CuIO₆Sr (space group #163)
functional: MACE-MPA-0 (machine-learned potential)
E_form: -1.23 eV atom⁻¹

Ni₅Pd₅V₂ (space group #47)
functional: PBEsol
589 nm reflectivity: 72.30 %
real part of the complex refractive index at 589 nm: 3.099
extinction coefficient at 589 nm: 5.286
real part of the complex refractive index at 193 nm: 1.042
extinction coefficient at 193 nm: 2.005